Calculated properties

formula	space group	case	functional	remark	result
Hf2In5	P4/mbm	(100) surface, 5.1 Å film	r2SCAN+SOC	-	DOS near EF (about ±0.2 eV) 0.654 states/eV per atom
TiIr	-	(010) film, about 8 Å thick ({110} on the underlying tetragonal axes), with Ni for the outermost Ir	LDA	-	DOS near EF (about ±0.2 eV) 1.513 states/eV per atom
TaGa2Al	-	(100)-oriented slab, approximately 11 Å in thickness, {110}-oriented with respect to the parent tetragonal axes	HSE06	-	DOS near EF (about ±0.2 eV) 0.273 states/eV per atom
ZrIrPdAl (110)	F-43m, no. 216	film thickness 6.7 Å	r2SCAN+rVV10	-	DOS near EF (about ±0.2 eV) 0.537 states/eV per atom
TiTaW2 (010)	Imm2, no. 44	film thickness 6.8 Å	HSE06	-	DOS near EF (about ±0.2 eV) 0.640 states/eV per atom
LaAu2In (10-10)	P63/mmc, no. 194	film thickness 12.5 Å	r2SCAN	-	DOS near EF (about ±0.2 eV) 0.607 states/eV per atom
AuAg2 (100)	Immm, no. 71	film thickness 10.0 Å	WC	doubtful	DOS near EF (about ±0.2 eV) 0.253 states/eV per atom
W2Mo13	P-1	(001) surface, 12.8 Å film	r2SCAN	doubtful: a label or description may not fit the structure that was computed	DOS near EF (about ±0.2 eV) 0.661 states/eV per atom
Hf2AlN (11-20)	R-3m, no. 166	film thickness 7.9 Å	HSE06	-	DOS near EF (about ±0.2 eV) 0.406 states/eV per atom
Pd3Ni (0001)	P63/mmc, no. 194	film thickness 8.8 Å	SCAN+rVV10	doubtful: the cells may be in different spin or electronic states, so their differences needn't come from the stated change	DOS near EF (about ±0.2 eV) 0.935 states/eV per atom; spin polarisation of the electronic states near the Fermi level -52.93 %
ScPd7Ge2	I4/mmm, no. 139	-	PBEsol	-	DOS near EF (about ±0.2 eV) 0.331 states/eV per atom; Hill-averaged shear modulus GH 55.75 GPa; aggregate Young's modulus Y (VRH) 150.5 GPa; single-crystal elastic constant C11 230.4 GPa; single-crystal elastic constant C12 144.9 GPa; single-crystal elastic constant C13 127.8 GPa
Ta2Ge (100)	Pnma, no. 62	film thickness 13.6 Å	r2SCAN	-	DOS near EF (about ±0.2 eV) 0.494 states/eV per atom